First-principles data

- Na2B12H12 in P21/c: r²SCAN shear modulus 7 GPa, elastic modulus 17 GPa